DFT results

Compound & Symmetry & System & Method & Density of states within about 0.4 eV of the Fermi level [states/eV per atom] \\
\hline
Mg2AuAg & P4/mmm & neutral N interstitial, 32-atom cell & DFT-HSE06 & 0.253 \\